C₁₄H₁₁ErN₂O₁₁ (P1̄, #2) was studied in r2SCAN+rVV10, where its nearest neighbours (H–O) equals 0.97 Å, its nearest neighbours (H–C) equals 1.08 Å, its nearest neighbours (C–O) equals 1.22 Å, its nearest neighbours (N–C) equals 1.33 Å, its nearest neighbours (C–C) equals 1.38 Å and its nearest neighbours (Er–O) equals 2.32 Å.
AgBaNaGeS₄ (I4̄, #82) was studied in r²SCAN, where its nearest neighbours (Ge–S) equals 2.22 Å, its nearest neighbours (Ag–S) equals 2.58 Å, its nearest neighbours (Na–S) equals 2.74 Å and its nearest neighbours (Ba–S) equals 3.32 Å.
AuSn6Se3S2 (C2/m) was studied in r2SCAN+rVV10, where its nearest neighbours (Au–Sn) equals 2.80 Å, its nearest neighbours (Sn–S) equals 2.86 Å and its nearest neighbours (Sn–Se) equals 2.94 Å.
Within r2SCAN+rVV10, K2DyHoSe4 (P2/m) is found to have a nearest neighbours (Ho–Se) of 2.86 Å, a nearest neighbours (Dy–Se) of 2.87 Å and a nearest neighbours (K–Se) of 3.26 Å.